DFT results

At the r2SCAN level, Cd₅Zn₂Se₂Te₅ (R3m, no. 160) (ε_[0001] = +0.8%, uniaxial) shows a volume of 31.6 Å³/atom.
At the SevenNet-0 (machine-learned potential) level, La₂NiCu (P4/mmm, no. 123) shows a volume of 22.7 Å³/atom.